Calculated properties

Ga3BN2P2 [P-4m2], on the lattice of Al3BN2P2; HISS; calculated minimum direct band gap: 1.695 eV
ThNa2P2 [P-3m1, No. 164], uniaxial strain ∥ [0001]: +4.5%, transverse dimensions constant; LDA (VWN); calculated minimum direct band gap: 1.532 eV
Ti3Sr4O10 [I4/mmm, No. 139], +0.8% biaxial strain parallel to (110); AM05; calculated minimum direct band gap: 2.096 eV
ordered Sr0.75Ca0.25Br2 [I4/mmm, No. 139], under uniaxial strain of -1.5% in the [001] direction; B1WC; calculated minimum direct band gap: 5.048 eV
MgCu2GeSe4 [I-42m, No. 121], lattice fixed to that of Cu2CdGeSe4; B3PW91; calculated minimum direct band gap: 1.441 eV
Zn5BeSe6 [P3m1, No. 156]; HSE06; calculated minimum direct band gap: 2.714 eV
YNa2SbO4 [P2/m, No. 10]; r²SCANh; calculated minimum direct band gap: 2.693 eV
GaAlIn2Se4 [Cm, No. 8]; TASK; calculated minimum direct band gap: 2.128 eV